Computed values

## LaPd3Sn (No. 74)
PET-MAD-S 1.6 (machine-learned potential) results
formation energy: -0.70 eV per atom

## Ga2MnRh3 (No. 164)
HSE results
remark: doubtful: it includes the strain energy of another functional's geometry
formation energy: -0.91 eV per atom